First-principles data

With r²SCAN, we obtain for BaCu3Se3 (Pm-3n) a Cu–Se nearest-neighbor distance of 2.40 Å and a Ba–Cu nearest-neighbor distance of 3.79 Å.
With r²SCAN, we obtain for LaNiSn (P-62m) a Ni–Sn nearest-neighbor distance of 2.75 Å and a La–Ni nearest-neighbor distance of 3.05 Å.
Calculations on Ge2La6Rh (P-62m) with r²SCAN yield a La–Rh nearest-neighbor distance of 2.98 Å and a La–Ge nearest-neighbor distance of 3.17 Å.
With r2SCAN+rVV10, we obtain for AtCl4Cs5 (I4/m) a Cs–Cl nearest-neighbor distance of 3.38 Å and a Cs–At nearest-neighbor distance of 3.60 Å.
Calculations on GeNi4Y (Cmmm) with r²SCAN yield a Ni–Ge nearest-neighbor distance of 2.41 Å and an Y–Ni nearest-neighbor distance of 2.77 Å.
With r²SCAN, we obtain for LaPd2Zn9 (I4_1/amd) a Pd–Zn nearest-neighbor distance of 2.59 Å and a La–Zn nearest-neighbor distance of 3.31 Å.
Calculations on Ga5Zn2 (R-3m) with r²SCAN yield a nearest-neighbour spacing d(Zn–Zn) of 2.51 Å, a Zn–Ga nearest-neighbor distance of 2.62 Å and a nearest-neighbour spacing d(Ga–Ga) of 2.68 Å.
Calculations on C20H22Br2N2O2 (P-1) with r2SCAN+rVV10 yield a H–O nearest-neighbor distance of 0.98 Å, a C–H nearest-neighbor distance of 1.08 Å, a C–N nearest-neighbor distance of 1.33 Å, a nearest-neighbour spacing d(C–C) of 1.36 Å and a H–Br nearest-neighbor distance of 2.31 Å.
With r2SCAN+rVV10, we obtain for HgP2 (P-3m1) a nearest-neighbour spacing d(P–P) of 2.25 Å and a nearest-neighbour spacing d(Hg–Hg) of 3.26 Å.
With r²SCAN, we obtain for O8PaV2Y (I-4m2) a V–O nearest-neighbor distance of 1.70 Å, a Pa–O nearest-neighbor distance of 2.18 Å and an Y–O nearest-neighbor distance of 2.29 Å.
Calculations on BaBiNa (P-62m) with r2SCAN+rVV10 yield a Na–Bi nearest-neighbor distance of 3.29 Å and a Ba–Bi nearest-neighbor distance of 3.60 Å.
With r²SCAN, we obtain for Cs3Rb3Zn2O5 (Cm) a Zn–O nearest-neighbor distance of 1.88 Å, a Rb–O nearest-neighbor distance of 2.71 Å and a Cs–O nearest-neighbor distance of 3.00 Å.